DFT results

We ran transition-state theory on r2SCAN+rVV10 on the reaction O-[C3H9Si]* + AlMe2(OiPr) → O-AlMe(OiPr)* + [C3H9Si]Me (AlMe2(OiPr) = isopropoxodimethylaluminium) at a full inhibitor layer of (dimethylamino)trimethylsilane (bound by SiMe3(NMe2) + H* → SiC3H9* + C2H7N; 2.7 per nm²), less one molecule per cell, on amorphous Al2O3 surface with an OH density of 7.2 nm⁻² (1.11 nm² supercell, gas pressure 10 Pa) (remark: not checked against measurements; a higher saddle may lie on the way; one patch of a glass that a learned potential made; the slab has a lower form; with estimated vibrations) and found that its base-10 logarithm of the per-site net rate in s⁻¹ at 150 °C, assuming no competing reactions is -11.2, its base-10 logarithm of the per-site net rate in s⁻¹ at 250 °C, assuming no competing reactions is -6.5 and its base-10 logarithm of the per-site net rate in s⁻¹ at 350 °C, assuming no competing reactions is -3.4.
When halite-structured Al0.75Sc0.25N with a cation-site Mg occupancy of 6.25% and compensating nitrogen vacancies making up 2.08% of the N sublattice (zero stress, one Al33Sc12Mg3N47 special quasirandom structure (SQS)) is calculated with HSE06 on r2SCAN+rVV10 geometries (remark: the same calculation in r2SCAN+rVV10 missed its lab check), the ΔE relative to wurtzite is 113.6 meV per formula unit.